Calculated properties

Compound  Symmetry  Method  Density [g/cm3]  Nearest-neighbor distance averaged over all atoms [Å]  Length of lattice vector a [Å]  b-axis lattice constant [Å]  Length of lattice vector c [Å]  Cell angle beta (conventional cell) [deg]
La2Bi2O4TeSe  No. 6  HSE06  7.292  2.490  7.015  4.125  7.952  107.0